According to HSE06, Au2AgSi (R-3m) has a density of states within about 0.2 eV of the Fermi energy of 0.291 states/eV per atom and an average band velocity magnitude at EF of 9.721 10⁵ m/s. According to r2SCAN, NbAuLi (Cmme) (remark: without LO-TO splitting) has a highest phonon wavenumber at q = 0 (without LO–TO splitting) of 350 1/cm. According to r²SCAN+rVV10, ScRhFeCd (F-43m) has a theoretical energy gap of 0.00 eV. At the SevenNet-l3i5 (machine-learned potential) level, Cu2PS4 (I-42m) (-1.2% biaxial strain in the (001) plane) shows a softest optical mode frequency at q = 0 (negative if unstable) of 67.80 1/cm. According to SevenNet-l3i5 (machine-learned potential), Mg2ZnCdPt2O8 (Imm2) has a ΔHf of -1.38 eV atom⁻¹. At the PBEsol level, Hf3TaC (Pm-3m) shows a Poisson's ratio (Hill) of 0.277, an isotropic aggregate VP of 4.575 km s⁻¹, an aggregate shear-wave velocity VS of 2.542 km s⁻¹ and a Debye temperature from elastic constants of 323.3 K. According to HSE06+BSE, zinc-blende MgSe (F-43m) (+1.2% biaxial strain in the (111) plane) has a refractive index n at 589 nm with electron-hole interaction of 2.460. When unstrained MgSe (phase not stated) is measured, the refractive index is 2.44 (at 589 nm). According to TPSS, TiSe (Pnma) (remark: doubtful: it includes the strain energy of another functional's geometry) has a ΔHf of -1.20 eV atom⁻¹. Experiment gives TiSe (phase not stated) a formation enthalpy of -222 kJ/mol (298.15 K, provisional value, uncertainty 42 kJ/mol, phase homogeneity range uncertain, calorimetry). According to PET-OMAD-S (machine-learned potential), Ca4La4IrRu (I4/mmm) has a volume per atom of 35.2 Å^3/atom. According to SevenNet-l3i5 (machine-learned potential), YScO3 (P63/mmc) has a ΔHf of -3.52 eV atom⁻¹. At the r2SCAN level, HfMo5Ga2 (P-4m2) shows a density ρ of 10.52 g cm⁻³, an average nearest-neighbour interatomic distance of 2.572 Å, a unit-cell edge length a of 5.002 Å, a c-axis length of 5.034 Å and an average Mo-site bond length (first coordination sphere) of 2.618 Å. At the r2SCAN level, SnSi2Ge3 (P3m1) (-1% (0001) biaxial strain) shows a volume per atom of 23.3 Å^3/atom. According to HSE06+D3(BJ), H2GaBr5 (P1) has a softest optical mode frequency at q = 0 (negative if unstable) of 33.82 1/cm. According to PBEsol, NbV3O10 (P1) has a bulk modulus of 14 GPa. According to r2SCAN, tulameenite (FePt2Cu) has a softest optical mode frequency at q = 0 (negative if unstable) of 78.71 1/cm. At the rVV10 level, Sb2Te5 (C2/m) shows a GH of 8.00 GPa, an aggregate Young's modulus Y (VRH) of 20.63 GPa and a Poisson's ratio (Hill) of 0.290.